Calculated properties

We ran transition-state theory on ωB97M-V//r2SCAN+rVV10 on Si3H8 adsorbed on methylated amorphous SiO2 (a model of SiOCH), with 2.8 Si-CH3 and 1.4 OH per nm² (1.45 nm² cell, gas at 10 Pa) (remark: not checked against measurements; one patch of a glass that a learned potential made; the slab may have a lower form) and found that its log10 of the equilibrium fractional coverage by the intact molecule, ignoring reactions (250 °C) is -8.0.